{"formula": "Zr2GeN", "sg": "P6_3/mmc", "case": "dilute-limit Ca incorporation", "xc": "DFT (r2SCAN)", "solution energy of Ca on the Zr site [eV]": -0.70, "E_sol(Ca_Zr) at the solubility limit [eV]": 0.68, "misfit volume of substitutional calcium on the zirconium sublattice [Å3]": 4.1}